Calculated properties

1. C vacancy with added 2 H near the interface of SiO2 on the polar faces of 4H-SiC, depth 3.8 Å in the 4H-SiC, SiO$_{2}$ on Si-face (0001), interface 1: TASK (remark: one site in one model; shallow levels aren't counted) lowest-formation-energy charge state with the Fermi level at the valence band edge of 4H-SiC 2 e, thermodynamically stable charge state with the Fermi level at the 4H-SiC CBM -2 e